{"compound": "alpha-NiMoO4", "space_group": "No. 12", "method": "r2SCAN+U", "volume [Å³ per atom]": 12.3}
{"compound": "HB3O5", "space_group": "No. 14", "method": "r2SCAN", "energy of formation [eV per atom]": -2.29}
{"compound": "V2(PO4)N", "space_group": "Fdd2", "method": "r2SCAN+rVV10", "volume [Å³ per atom]": 11.2}
{"compound": "AlAsO3", "space_group": "Pnma", "method": "r2SCAN+rVV10", "calculated band gap [eV]": 4.05}
{"compound": "L10 MnGa", "space_group": "No. 123", "method": "PBE", "net moment [μB per atom]": 1.25}
{"compound": "Ga2SnS4", "space_group": "No. 156", "method": "r2SCAN+rVV10", "energy of formation [eV per atom]": -0.66}
{"compound": "CuAl2PN4", "space_group": "No. 82", "method": "HSEsol", "energy of formation [eV per atom]": -0.98}
{"compound": "Ba2Cu2ThSe5", "space_group": "No. 12", "method": "r2SCAN", "energy of formation [eV per atom]": -1.68}
{"compound": "AuPS4", "space_group": "No. 72", "method": "r2SCAN", "density [g/cm³]": 3.46, "cohesive energy [eV/atom]": 3.32}
{"compound": "VZn3", "space_group": "No. 221", "method": "PBE", "density [g/cm³]": 7.34, "energy above competing phases [meV/atom]": -22, "cohesive energy [eV/atom]": 2.23, "states at Fermi level [per eV per atom]": 0.49}
{"compound": "Nb3IrB3", "space_group": "No. 63", "method": "PBE", "net moment [μB per atom]": 0.00}
{"compound": "Tm2Ru3Al", "space_group": "P63/mmc", "method": "r2SCAN", "remark": "4f moments left out", "net moment [μB per atom]": 0.36}